First-principles data

Compound  Space group  Case  Functional  Net spin moment of the cell [μB]  Largest spin moment on one atom [μB]
β-beryllium monoxide  -  P_O defect, substitution level 1/16  GGA-PBEsol  1  0.292
MnB₂SnO₆  R-3  Ni_B defect, substitution level 1/8  GGA-PBEsol  21  4.304